| formula | space group | case | functional | remark | result |
|---|---|---|---|---|---|
| Ta2Pt3Se8 | Pbam | -3% equibiaxial strain in (001), other strain components zero | PBEsol | - | strain energy 10.20 meV atom⁻¹; direction-averaged in-plane stress σip (positive for tension) -2.608 GPa |
| WTaSe4 | C2/m | -1.5% (100) biaxial strain | optB88-vdW | - | strain energy 6.459 meV atom⁻¹; direction-averaged in-plane stress σip (positive for tension) -3.158 GPa |
| MoSe2 | - | atomically thin sheet, -2% equibiaxial in-plane strain | MACE-MPA-0+D3(BJ) (machine-learned potential) | - | strain energy 11.92 meV atom⁻¹; mean normal membrane stress (tension positive) -3.274 N/m |
| cubic perovskite TiSrO3 | - | uniaxial strain ∥ [001]: +1.5%, transverse dimensions constant | PBEsol+U | - | strain energy 2.572 meV atom⁻¹; tension-positive uniaxial stress 4.903 GPa |
| AgLiF2 | Cm | -2.4% uniaxial deformation along [100] | PET-MAD-S 1.6 (machine-learned potential) | - | strain energy 1.174 meV atom⁻¹; tension-positive uniaxial stress -1.301 GPa |
| Sn2Ag3Cu3 | P4mm | -1.5% (001) biaxial strain | PBE | doubtful | strain energy 1.662 meV atom⁻¹ |
| ordered Sn0.5Si0.5O2 | Cmmm | +1% uniaxial deformation along [100] | r2SCAN | - | strain energy 1.205 meV atom⁻¹; tension-positive uniaxial stress 4.273 GPa |
| Ga2InScO6 | P-3m1 | -3% (10-10) biaxial strain | MACE-MPA-0+D3(BJ) (machine-learned potential) | - | strain energy 17.05 meV atom⁻¹; direction-averaged in-plane stress σip (positive for tension) -8.119 GPa |